First-principles data

S substitution for Si at the (131) TB of C54 TiSi2, Si replaced by the solute 0.5 Å from the plane of the boundary, one solute every 0.73 nm², axes a, b, c in order of increasing length; DFT-r2SCAN (remark: not checked against measurements); segregation energy relative to a substitutional site in bulk TiSi2 (negative = favorable segregation): -0.05 eV
Cl substituting for Ti at the coincidence interface of C54 TiSi2(001) with Si-terminated 3C-SiC(111), substituting for Ti 1.3 Å from the interface plane, one solute atom per 0.59 nm², matched at 3:7 surface cells, rotated by 10.7°, SiC strained by 1.6% and 1%, with a the shortest axis and c the longest; DFT-r2SCAN (remark: not checked against measurements; an idealized interface, with no sites tried inside the SiC; the two sides sheared, so it depends on the coverage; the solute relaxes over 1 Å off that site); segregation energy relative to a substitutional site in bulk TiSi2 (negative = favorable segregation): -2.55 eV